{"formula": "Σ33 (714)[11-2] symmetric tilt grain boundary in CsCl-type NiAl", "xc": "PBEsol + Landauer transport", "remark": "the same calculation in r2SCAN missed its lab check on pure metals' clean boundaries", "specific resistance [fΩ m²]": 0.657, "average electron reflection coefficient [%]": 40.3, "Landauer conductance divided by cross-sectional area [×10¹⁵ S/m²]": 0.6138}
{"formula": "(11-1)/(-1-15) asymmetric tilt interface between two fcc Cu grains in the Σ3 misorientation about [1-10]", "xc": "r²SCAN + Landauer transport", "remark": "this method missed its lab check; a lower structure may exist", "specific resistance [fΩ m²]": 0.120, "mean electron reflectance with the (11-1) grain as the incident side [%]": 11.3, "mean electron reflectance with the (-1-15) grain as the incident side [%]": 12.4, "Landauer conductance divided by cross-sectional area [×10¹⁵ S/m²]": 0.9896}